DFT-r2SCAN gives tetragonal Ba₂IrPt₃Sb₄ (P4̄m2) a volume of 24 Å³/atom.
r2SCAN+rVV10 predicts that C18H14AuCl2PSe (P-1) has a nearest neighbours (C–H) of 1.08 Å, a nearest neighbours (C–C) of 1.39 Å, a nearest neighbours (C–P) of 1.78 Å, a nearest neighbours (Au–C) of 2.04 Å, a nearest neighbours (P–Se) of 2.19 Å and a nearest neighbours (Au–Cl) of 2.35 Å.
DFT-r2SCAN gives orthorhombic ordered Zr₀.₅Ti₀.₅Mo₇ (Cmmm) a states at the Fermi level per eV per atom of its element (Zr 4d) of 0.27, a states at the Fermi level per eV per atom of its element (Ti 3d) of 0.40 and a states at the Fermi level per eV per atom of its element (Mo 4d) of 0.42.
r2SCAN+U predicts that Li4CrOsO6 (C2) has an electron mass (along b) of 5.0 m_e and an electron mass (along a) of 5.1 m_e.
DFT-r2SCAN predicts that LiOsF6 (R-3) has a mean electron effective mass of 22.00 m_e.
DFT-r2SCAN predicts that SrAg4Al9 (I4/mcm) has a shear modulus of 17.3 GPa, a Young's modulus of 48.4 GPa, a Poisson ratio of 0.40, a density of 4.89 g/cm³, a hydrostatic bulk modulus of 78.4 GPa and a universal anisotropy index of 0.94.
DFT-r2SCAN predicts that ScRu4Ga3 (Pmmm) has a plasma frequency of 4.71 eV, a rms Fermi velocity of 4.58 ×10⁵ m/s, a resistivity times mean free path of 11.7 ×10⁻¹⁶ Ω m², a lowest plasma frequency of 3.22 eV, a highest plasma frequency of 6.11 eV and a resistivity times mean free path along best axis of 7.47 ×10⁻¹⁶ Ω m².
DFT-r2SCAN predicts that orthorhombic NiSnTe (Pca2₁) has a mean Bader charge (Ni) of -0.22 e, a mean Bader charge (Sn) of 0.50 e and a mean Bader charge (Te) of -0.28 e.